Q: What does r2SCAN (CP2K, relaxed, mesh: 1) give for O migration in the +1 charge state along the Si⁰–Si²⁺–O path at the Si(001)/SiO2 interface (model B, entry 28, Si–Si distance 2.36 Å, Si–O–Si angle 143°)?
A: The migration barrier height ΔEm is 5.88 eV.

Task: estimate the HSE06 with spin–orbit coupling result for a-Hf0.50Si0.50/Si contact sample 4 with interstitial Se in the film (site 3, neighbors: 2 Hf, 5 Si).
Answer: bulk-to-site segregation energy -0.68 eV and electron injection barrier shift -0.045 eV

Task: estimate the r2SCAN result for substitutional Se on Si site 2 (1 Ge and 3 Si neighbors) in layer 3 of the a-Ti0.50(Si,Ge)0.50/Si0.5Ge0.5 interface (sample 13).
Answer: added volume ΔV from the dopant 8.68 Å3, residual energy (dopant removed) 0.00095 eV and residual volume change after dopant removal (absolute value) 0.096 Å3

Q: What does r2SCAN (our DFT code, on VASP's structure, k points: 4) give for sample 11 of silicon contacted by amorphous Ti0.50Si0.50 with the Si atom at site 3 of plane 2 (adjacent to 3 Ti and 3 Si) replaced by S?
A: The bulk-to-site segregation energy is -2.27 eV and the electron injection barrier shift is -0.045 eV.